LAK on r2SCAN geometries predicts that an O atom (bonded to 2 Ga and 1 Zn; 3.85 Å from the defect) at interstitial H (charge -1; as a hydroxyl; nearest metals Ga at 2.4 Å, In at 2.6 Å, In at 2.7 Å, Ga at 2.7 Å and Ga at 2.9 Å) in InGaZnO₄ (amorphous, low density, 5.53 g/cm³) (remark: such values missed their lab check; a learned potential made the glass; metals trap two of the electrons, and in HSE06 such forms are almost never as stable as charge +1) has a quadrupole coupling C_Q of ¹⁷O of 5.70 MHz.